DFT results

Compound, Symmetry, System, Theory, Remark, Result
pair of neutral N and As atoms in vacuum, -, "lowest electronic state found, the interaction energy over the bare nuclei's repulsion", scalar-relativistic r2SCAN, not checked against measurements, screening function (0.125 Å apart) 0.410; screening function (0.15 Å apart) 0.354; screening function (0.2 Å apart) 0.269; screening function (0.25 Å apart) 0.213; screening function (0.3 Å apart) 0.174; screening function (0.35 Å apart) 0.139
O vacancy near the interface of HfO2/SiO2 on the Si(001) substrate, -, "2.1 Å into the amorphous SiO2 from interface 2, the first interface of SiO2 with HfO2, at a site bonded to 2 Si", TASK, one site in one model; one charge is only metastable; includes a wider rearrangement of the stack; not converged with the cell's size; the same calculation in HSE06 missed its lab check, transition level above valence band of Si (+2/+1) -0.04 eV; transition level above valence band of Si (+1/0) -0.56 eV
clean ruthenium (0001) surface, -, "bis(cyclopentadienyl)ruthenium adsorbed on a full inhibitor layer of butylphosphonic acid (bound by BuPO3H2 → PC4H10O3* + ½ H2; 5.7 per nm²), less one molecule per cell,, 1.57 nm² cell", transition-state theory on rev-vdW-DF2//r2SCAN+rVV10, not checked against measurements; the reference layer relaxed to a lower form; with estimated vibrations, log10 of the rate constant of molecular desorption in s⁻¹ (150 °C) 12.4
4H-silicon carbide, "P6_3mc, hexagonal", "C–O complex (C_i–O_i), 4H polytype, charge -1, spin 1/2, about Cs symmetry, nucleus: C with 1 C at 1.41 Å and 2 Si at 1.76 to 1.82 Å, part of the defect and with the most spin", HSE06, -, isotropic ¹³C hyperfine coupling a 42.5 MHz; axial ¹³C hyperfine coupling b (A∥ = a + 2b) 53.9 MHz; net spin on the atom (in its Voronoi cell) 0.577 electrons; net s spin on the atom (in its PAW sphere) 0.016 electrons; net p spin on the atom (in its PAW sphere) 0.294 electrons